DFT-LDA predicts that KTiSe2 (R3m) (-4.5% biaxial strain in (0001), no Poisson relaxation) has a magnetic moment of 0.00 μ_B/atom.
SevenNet-l3i5 (machine-learned potential) predicts that ScYO3 (P3m1) has a wavenumber of the lowest-lying optical phonon at the Brillouin zone centre (negative if imaginary) of 143.5 cm^-1.
PBE+D3(BJ) predicts that BiGaSe2Te (R3m) has a V/N of 26.0 A^3/atom.
HSE06@PBE gives LaYO3 (P3m1) a calculated direct gap Eg,dir of 6.314 eV.